Computed values

| Formula | Symmetry | Method | Bulk modulus K [GPa] |
|---|---|---|---|
| Ga3Mg2Ni | Pmm2, no. 25 | DFT (PBEsol) | 71 |